[DFT-PBEsol] Mg4Cd2Y3Ag3 (Imm2): volume = 21.0 Å³ per atom
[TASK] pyrochlore-type indium disilicate: hole mass (harmonic mean over directions) = 1.599 m_e
[DFT-PBEsol] Pb5HgTe6 (C2/m), S substitutional on Te (site 1 of 2), 1-in-24 replacement: lattice constant a = 7.785 Å, lattice constant b = 13.49 Å, lattice constant c = 7.842 Å, mean distance from the doped site to its 6 nearest neighbours = 3.087 Å, change in volume per atom = -0.633 %
[DFT-HSE06] CdSn5Se6 (C2/m), neutral antisite Se on the Sn sublattice (site 3 of 3), 36-atom cell, μ_i = μ_i(pure element): formation energy = 1.12 eV
[DFT-r2SCAN] double perovskite Ca2NiWO6(010) slab, film 11.0 angstroms in thickness: surface energy = 1.47 J/m²
[BEEF-vdW] Ti5Co6Cu(001) slab (Immm), film 18.1 angstroms in thickness (remark: doubtful: it includes the strain energy of another functional's geometry): surface energy = 2.12 J/m²
[TM] Zr8NO2, (10-10) surface slab, approximately 12 Å thick, indexed in the ordered unit cell, with Se on the outermost O sites: work function = 3.44 eV
[AM05] Bi2O2Se (I4/mmm), Te substituting for Se, 1 in 5 (remark: doubtful: it includes the strain energy of another functional's geometry): substitution energy = 0.49 eV
[EAM (force field)] Co2PdNi4(11-20) slab (R3m), film 3.8 angstroms in thickness: surface energy = 2.02 J/m²
[rVV10] Sc3Hf3MnTe2 (P-62m): volume = 21.7 Å³ per atom
[BEEF-vdW] ZrPdSn(11-20) slab (P6_3/mmc), film 9.3 angstroms in thickness: computed band gap = 0.00 eV
[r2SCAN+D3(BJ)-ATM] SnW2MoS8 (Pmm2), In substitutional on W (site 1 of 2), 1-in-4 replacement: substitution energy = 3.71 eV